ordered Mg₀.₅Cd₀.₅O (space group R3m)
functional: PBEsol on HSE06 bands+SOC
electron mobility averaged over all directions at 300 K: 200.7 cm² V⁻¹ s⁻¹
μe,ab (300 K): 188.3 cm² V⁻¹ s⁻¹
μe,∥c (300 K): 225.3 cm² V⁻¹ s⁻¹

LiScAuAl (space group F4̄3m)
functional: PBEsol on HSE06 bands+SOC
electron mobility averaged over all directions at 300 K: 91.83 cm² V⁻¹ s⁻¹
isotropically averaged hole mobility (T = 300 K): 228.8 cm² V⁻¹ s⁻¹

B2 barium telluride
functional: PBEsol on HSE06 bands+SOC
electron mobility averaged over all directions at 300 K: 52.35 cm² V⁻¹ s⁻¹
average electron mobility μe parallel to the strain plane at 300 K: 52.35 cm² V⁻¹ s⁻¹
electron mobility perpendicular to the strained plane at 300 K: 52.35 cm² V⁻¹ s⁻¹
isotropically averaged hole mobility (T = 300 K): 55.66 cm² V⁻¹ s⁻¹
average μh in the strain plane at 300 K: 55.66 cm² V⁻¹ s⁻¹
300 K hole mobility in the direction normal to the strained plane: 55.66 cm² V⁻¹ s⁻¹

AlBN2 (space group Cm), +1% biaxial strain in the (100) plane
functional: PBEsol on HSE06 bands+SOC
electron mobility averaged over all directions at 300 K: 180.5 cm² V⁻¹ s⁻¹
average electron mobility μe parallel to the strain plane at 300 K: 193.4 cm² V⁻¹ s⁻¹
electron mobility perpendicular to the strained plane at 300 K: 154.6 cm² V⁻¹ s⁻¹

tetragonal silicon disulfide, +1% strain applied along the [100] axis
functional: PBEsol on HSE06 bands+SOC
electron mobility averaged over all directions at 300 K: 125.4 cm² V⁻¹ s⁻¹
μe along the stress axis at 300 K: 113.5 cm² V⁻¹ s⁻¹
average μe perpendicular to the stress direction at T = 300 K: 131.4 cm² V⁻¹ s⁻¹
isotropically averaged hole mobility (T = 300 K): 22.72 cm² V⁻¹ s⁻¹
hole mobility parallel to the applied stress at 300 K: 20.71 cm² V⁻¹ s⁻¹
average hole mobility perpendicular to the stress at 300 K: 23.72 cm² V⁻¹ s⁻¹

AgBS₂ (space group I4̄2d), biaxially strained by -1% in the (001) plane
functional: PBEsol on HSE06 bands+SOC
electron mobility averaged over all directions at 300 K: 288.3 cm² V⁻¹ s⁻¹
average electron mobility μe parallel to the strain plane at 300 K: 273.6 cm² V⁻¹ s⁻¹
electron mobility perpendicular to the strained plane at 300 K: 317.7 cm² V⁻¹ s⁻¹
isotropically averaged hole mobility (T = 300 K): 48.28 cm² V⁻¹ s⁻¹
average μh in the strain plane at 300 K: 56.10 cm² V⁻¹ s⁻¹
300 K hole mobility in the direction normal to the strained plane: 32.65 cm² V⁻¹ s⁻¹

half-Heusler ZrPdSn, biaxially strained by -1% in the (111) plane
functional: PBEsol on HSE06 bands+SOC
electron mobility averaged over all directions at 300 K: 252.4 cm² V⁻¹ s⁻¹
average electron mobility μe parallel to the strain plane at 300 K: 248.4 cm² V⁻¹ s⁻¹
electron mobility perpendicular to the strained plane at 300 K: 260.4 cm² V⁻¹ s⁻¹
isotropically averaged hole mobility (T = 300 K): 158.0 cm² V⁻¹ s⁻¹
average μh in the strain plane at 300 K: 195.2 cm² V⁻¹ s⁻¹
300 K hole mobility in the direction normal to the strained plane: 83.56 cm² V⁻¹ s⁻¹

wurtzite ZnO (space group P63mc), +2.25% shear strain between [0001] and [1-100]
functional: PBEsol on HSE06 bands+SOC
electron mobility averaged over all directions at 300 K: 338.2 cm² V⁻¹ s⁻¹
experiment: unstrained ZnO (adamantine, P63mc): electron mobility = 200 cm²/(V s) (300 K, Hall mobility)

Al2AsSb (space group P-4m2), -0.5% uniaxial strain along [110]
functional: PBEsol on HSE06 bands+SOC
electron mobility averaged over all directions at 300 K: 1653 cm² V⁻¹ s⁻¹
μe along the stress axis at 300 K: 1665 cm² V⁻¹ s⁻¹
average μe perpendicular to the stress direction at T = 300 K: 1647 cm² V⁻¹ s⁻¹
isotropically averaged hole mobility (T = 300 K): 606.9 cm² V⁻¹ s⁻¹
hole mobility parallel to the applied stress at 300 K: 728.6 cm² V⁻¹ s⁻¹
average hole mobility perpendicular to the stress at 300 K: 546.0 cm² V⁻¹ s⁻¹

Ga2Al2N3P (space group Cmm2), +0.5% biaxial strain in the (001) plane
functional: PBEsol on HSE06 bands+SOC
electron mobility averaged over all directions at 300 K: 862.4 cm² V⁻¹ s⁻¹
average electron mobility μe parallel to the strain plane at 300 K: 890.2 cm² V⁻¹ s⁻¹
electron mobility perpendicular to the strained plane at 300 K: 806.7 cm² V⁻¹ s⁻¹
isotropically averaged hole mobility (T = 300 K): 105.0 cm² V⁻¹ s⁻¹
average μh in the strain plane at 300 K: 114.9 cm² V⁻¹ s⁻¹
300 K hole mobility in the direction normal to the strained plane: 85.33 cm² V⁻¹ s⁻¹

ordered Al₂CS₀.₅Se₀.₅ (space group I4̄)
functional: PBEsol on HSE06 bands+SOC
electron mobility averaged over all directions at 300 K: 450.7 cm² V⁻¹ s⁻¹
μe,ab (300 K): 513.6 cm² V⁻¹ s⁻¹
μe,∥c (300 K): 325.0 cm² V⁻¹ s⁻¹
isotropically averaged hole mobility (T = 300 K): 60.53 cm² V⁻¹ s⁻¹
basal-plane hole mobility at 300 K: 64.54 cm² V⁻¹ s⁻¹
hole mobility along the c axis at 300 K: 52.51 cm² V⁻¹ s⁻¹

ZrPtSn (space group F4̄3m)
functional: PBEsol on HSE06 bands+SOC
electron mobility averaged over all directions at 300 K: 96.72 cm² V⁻¹ s⁻¹
μe along the stress axis at 300 K: 96.72 cm² V⁻¹ s⁻¹
average μe perpendicular to the stress direction at T = 300 K: 96.72 cm² V⁻¹ s⁻¹
isotropically averaged hole mobility (T = 300 K): 129.3 cm² V⁻¹ s⁻¹
hole mobility parallel to the applied stress at 300 K: 129.3 cm² V⁻¹ s⁻¹
average hole mobility perpendicular to the stress at 300 K: 129.3 cm² V⁻¹ s⁻¹

boron monosulfide (space group R3m)
functional: PBEsol on HSE06 bands+SOC
electron mobility averaged over all directions at 300 K: 92.33 cm² V⁻¹ s⁻¹
μe,ab (300 K): 126.3 cm² V⁻¹ s⁻¹
μe,∥c (300 K): 24.48 cm² V⁻¹ s⁻¹
isotropically averaged hole mobility (T = 300 K): 121.8 cm² V⁻¹ s⁻¹
basal-plane hole mobility at 300 K: 59.21 cm² V⁻¹ s⁻¹
hole mobility along the c axis at 300 K: 246.8 cm² V⁻¹ s⁻¹

BaCa2PBi (space group P4mm)
functional: PBEsol on HSE06 bands+SOC
electron mobility averaged over all directions at 300 K: 187.0 cm² V⁻¹ s⁻¹
μe,ab (300 K): 201.7 cm² V⁻¹ s⁻¹
μe,∥c (300 K): 157.5 cm² V⁻¹ s⁻¹
isotropically averaged hole mobility (T = 300 K): 21.79 cm² V⁻¹ s⁻¹
basal-plane hole mobility at 300 K: 30.92 cm² V⁻¹ s⁻¹
hole mobility along the c axis at 300 K: 3.516 cm² V⁻¹ s⁻¹

BaSnS2 (space group Pm)
functional: PBEsol on HSE06 bands+SOC
electron mobility averaged over all directions at 300 K: 90.67 cm² V⁻¹ s⁻¹
isotropically averaged hole mobility (T = 300 K): 72.05 cm² V⁻¹ s⁻¹

ordered Mg₀.₅Zn₀.₅O (space group R3m), biaxially strained by +2.4% in the (101̄0) plane
functional: PBEsol on HSE06 bands+SOC
electron mobility averaged over all directions at 300 K: 237.2 cm² V⁻¹ s⁻¹
average electron mobility μe parallel to the strain plane at 300 K: 244.2 cm² V⁻¹ s⁻¹
electron mobility perpendicular to the strained plane at 300 K: 223.0 cm² V⁻¹ s⁻¹